Computed values

Na2TeO4 (Pbcn), mobile holes (h⁺)
functional: r2SCAN + SOC
remark: The holes are so heavy that they may hop rather than move in bands, which the calculation assumes
(PF/τ)_max (300 K): 7.5 ×10¹⁰ W/(m K² s)
(PF/τ)_max (600 K): 7.4 ×10¹⁰ W/(m K² s)
(PF/τ)_max (900 K): 5.9 ×10¹⁰ W/(m K² s)

GaS (P-6m2), mobile holes (h⁺)
functional: r2SCAN + SOC
(PF/τ)_max (900 K): 30 ×10¹⁰ W/(m K² s)

rucklidgeite (Bi2PbTe4) (R-3m), mobile holes (h⁺)
functional: r2SCAN + SOC
remark: The undoped crystal's own electrons and holes change the coefficient by 10 μV/K or more up to 10¹⁹ per cm³ at 300 K, up to 10²⁰ at 600 K and up to 10²⁰ at 900 K, and the second set's often at heavier doping and lower temperature too. Those values hang on the gap, and on giving electrons and holes the same relaxation time. r2SCAN usually makes a gap too narrow. HSE06 gives these bands a gap of 0.11 eV
(PF/τ)_max (900 K): 83 ×10¹⁰ W/(m K² s)

TiPb4O6 (Cc), conduction electrons
functional: HSE06 + SOC
(PF/τ)_max (900 K): 19 ×10¹⁰ W/(m K² s)

Péligot's salt (CrKO3Cl), conduction electrons
functional: HSE06 + SOC
remark: The electrons are so heavy that they may hop rather than move in bands, which the calculation assumes
(PF/τ)_max (600 K): 5.5 ×10¹⁰ W/(m K² s)
(PF/τ)_max (900 K): 5.0 ×10¹⁰ W/(m K² s)

Cs2S (Pnma), conduction electrons
functional: HSE06 + SOC
(PF/τ)_max (300 K): 2.6 ×10¹⁰ W/(m K² s)
(PF/τ)_max (600 K): 9.1 ×10¹⁰ W/(m K² s)
(PF/τ)_max (900 K): 17 ×10¹⁰ W/(m K² s)

Sn2SiS4 (P21/c), mobile holes (h⁺)
functional: r2SCAN + SOC
(PF/τ)_max (600 K): 23 ×10¹⁰ W/(m K² s)

Bi2Sn3Te2S4 (R-3m), electrons
functional: HSE06 + SOC
(PF/τ)_max (300 K): 4.4 ×10¹⁰ W/(m K² s)
(PF/τ)_max (600 K): 16 ×10¹⁰ W/(m K² s)
(PF/τ)_max (900 K): 28 ×10¹⁰ W/(m K² s)